InGaZnO<sub>4</sub> in a low-density amorphous state at 4.75 g/cm³, O atom (bonded to 2 In and 1 Ga at 1.86 to 2.14 Å), quenched sample no. 8, free of defects
functional: HSE06 on r2SCAN geometries
remark: such values missed their lab check; a learned potential made the glass
electric quadrupole coupling constant C_Q of the O-17 nucleus: 4.94 MHz

amorphous In-Ga-O with In:Ga = 2:1, O atom (bonded to 3 In and 1 Ga at 1.93 to 2.29 Å) (the lower in coupling of 2 such), quenched sample no. 2, free of defects
functional: LAK on r2SCAN geometries
remark: such values missed their lab check; a learned potential made the glass
electric quadrupole coupling constant C_Q of the O-17 nucleus: 1.25 MHz

amorphous In-Ga-Zn oxide (In:Ga:Zn = 3:1:2), O atom (bonded to 2 In and 2 Zn; 2.93 Å from the defect) at an O vacancy (charge 0; the missing O was bonded to 4 In; nearest metals In at 1.7 Å, In at 2.1 Å, In at 2.2 Å, In at 2.4 Å and Ga at 3.4 Å)
functional: HSE06 on r2SCAN geometries
remark: such values missed their lab check; a learned potential made the glass; includes a lasting rearrangement of the glass
electric quadrupole coupling constant C_Q of the O-17 nucleus: -2.41 MHz

amorphous In-Ga oxide (In:Ga = 3:1), O atom (bonded to 3 In and 1 Ga; 3.18 Å from the defect) at an O vacancy (charge 0; the missing O was bonded to 3 In and 1 Ga; nearest metals Ga at 1.6 Å, In at 1.9 Å, In at 2.4 Å, In at 2.5 Å and In at 3.7 Å)
functional: r2SCAN meta-GGA
remark: such values missed their lab check; a learned potential made the glass; the sign means little, as η is near 1
electric quadrupole coupling constant C_Q of the O-17 nucleus: 2.69 MHz
EFG tensor asymmetry: 0.95

amorphous In-Ga-Zn oxide (In:Ga:Zn = 2:1:2), O atom (bonded to 3 In and 1 Ga at 2.08 to 2.25 Å), defect-free, quenched sample 2
functional: LAK on r2SCAN geometries
remark: such values missed their lab check; a learned potential made the glass
electric quadrupole coupling constant C_Q of the O-17 nucleus: 2.51 MHz

amorphous phase of In-Ga-Zn-O with 10:1:1 cation stoichiometry, O atom (bonded to 3 In and 1 Ga at 1.89 to 2.29 Å), quenched sample no. 2, free of defects
functional: r2SCAN meta-GGA
remark: such values missed their lab check; a learned potential made the glass
electric quadrupole coupling constant C_Q of the O-17 nucleus: -2.03 MHz
EFG tensor asymmetry: 0.51

amorphous phase of In-Ga-Zn-O with 1:1:2 cation stoichiometry, O atom (bonded to 1 Ga and 2 Zn; 3.87 Å from the defect) at interstitial H (charge +1; as a hydroxyl; nearest metals Zn at 2.6 Å, In at 2.6 Å, In at 2.8 Å, Zn at 2.8 Å and Ga at 3.0 Å)
functional: LAK on r2SCAN geometries
remark: such values missed their lab check; a learned potential made the glass
electric quadrupole coupling constant C_Q of the O-17 nucleus: 4.68 MHz

amorphous phase of In-Ga-Zn-O with 1:1:4 cation stoichiometry, O atom (bonded to 1 In and 3 Zn; 2.29 Å from the defect) at interstitial H (charge +1; as a hydroxyl; nearest metals Zn at 2.3 Å, Zn at 2.4 Å, Zn at 2.5 Å, Zn at 2.6 Å and In at 2.7 Å)
functional: r2SCAN meta-GGA
remark: such values missed their lab check; a learned potential made the glass; the sign means little, as η is near 1
electric quadrupole coupling constant C_Q of the O-17 nucleus: -2.55 MHz
EFG tensor asymmetry: 0.99

amorphous phase of In-Ga-Zn-O with 5:1:3 cation stoichiometry, O atom (bonded to 3 In and 1 Zn at 2.07 to 2.21 Å), quenched sample no. 2, free of defects
functional: r2SCAN meta-GGA
remark: such values missed their lab check; a learned potential made the glass
electric quadrupole coupling constant C_Q of the O-17 nucleus: -2.65 MHz
EFG tensor asymmetry: 0.29

amorphous phase of In-Ga-Zn-O with 2:1:1 cation stoichiometry, O atom (bonded to 3 In and 1 Zn; 3.15 Å from the defect) at an O vacancy (charge +2; the missing O was bonded to 1 In and 2 Ga; nearest metals In at 2.1 Å, Ga at 2.6 Å, Ga at 2.7 Å, Zn at 3.2 Å and In at 3.3 Å)
functional: HSE06 on r2SCAN geometries
remark: such values missed their lab check; a learned potential made the glass; the sign means little, as η is near 1
electric quadrupole coupling constant C_Q of the O-17 nucleus: -3.19 MHz

amorphous In-Ga oxide (In:Ga = 1:2), O atom (bonded to 2 In and 2 Ga; 2.32 Å from the defect) at an O vacancy (charge 0; the missing O was bonded to 1 In and 2 Ga; nearest metals Ga at 1.4 Å, Ga at 2.0 Å, In at 2.1 Å, Ga at 3.4 Å and Ga at 3.4 Å)
functional: HSE06 on r2SCAN geometries
remark: such values missed their lab check; a learned potential made the glass
electric quadrupole coupling constant C_Q of the O-17 nucleus: -4.34 MHz

amorphous phase of In-Ga-Zn-O with 1:3:2 cation stoichiometry, O atom (bonded to 3 Ga at 1.87 to 1.89 Å), quenched sample no. 2, free of defects
functional: r2SCAN meta-GGA
remark: such values missed their lab check; a learned potential made the glass
electric quadrupole coupling constant C_Q of the O-17 nucleus: 6.07 MHz
EFG tensor asymmetry: 0.04

amorphous In-Zn oxide (In:Zn = 1:3), O atom (bonded to 1 In and 3 Zn at 1.96 to 2.10 Å), defect-free, quenched sample 2
functional: LAK on r2SCAN geometries
remark: such values missed their lab check; a learned potential made the glass
electric quadrupole coupling constant C_Q of the O-17 nucleus: 3.23 MHz

amorphous phase of In-Ga-Zn-O with 4:2:3 cation stoichiometry, O atom (bonded to 2 In and 1 Zn; 2.98 Å from the defect) at an O vacancy (charge 0; the missing O was bonded to 3 In and 1 Zn; nearest metals In at 1.8 Å, Zn at 1.8 Å, In at 2.5 Å, In at 3.1 Å and Zn at 3.6 Å)
functional: HSE06 on r2SCAN geometries
remark: such values missed their lab check; a learned potential made the glass; the sign means little, as η is near 1
electric quadrupole coupling constant C_Q of the O-17 nucleus: 3.37 MHz

amorphous In-Ga-Zn oxide (In:Ga:Zn = 3:2:1), O atom (bonded to 2 In and 1 Zn; 2.58 Å from the defect) at interstitial H (charge +1; as a hydroxyl; nearest metals In at 2.6 Å, Ga at 2.6 Å, In at 2.8 Å, In at 3.1 Å and In at 3.1 Å)
functional: r2SCAN meta-GGA
remark: such values missed their lab check; a learned potential made the glass; includes a lasting rearrangement of the glass
electric quadrupole coupling constant C_Q of the O-17 nucleus: 5.64 MHz
EFG tensor asymmetry: 0.75

amorphous Ga-Zn-O with Ga:Zn = 1:1, O atom (bonded to 2 Ga and 2 Zn; 2.83 Å from the defect) at an O vacancy (charge 0; the missing O was bonded to 1 Ga and 3 Zn; nearest metals Ga at 1.6 Å, Zn at 1.8 Å, Zn at 2.5 Å, Zn at 2.7 Å and Ga at 3.6 Å)
functional: LAK on r2SCAN geometries
remark: such values missed their lab check; a learned potential made the glass
electric quadrupole coupling constant C_Q of the O-17 nucleus: 3.37 MHz